rSCAN run on CaInOY2 (#123) finished: density of states N(E) averaged over approximately EF ± 0.2 eV = 0.418 states/eV per atom
DFT-PBEsol run on AgIn3P2Te2 (#115) (remark: without LO-TO splitting) finished: highest-frequency Γ mode without LO–TO splitting = 299 cm-1
r2SCAN+D4 run on bismuth oxyselenide (#71) (remark: without LO-TO splitting) finished: highest-frequency Γ mode without LO–TO splitting = 341 cm-1
DFT-HSE06 run on ordered CuTi2Sb0.5P2.5 (#42) finished: calculated electronic band gap = 0.00 eV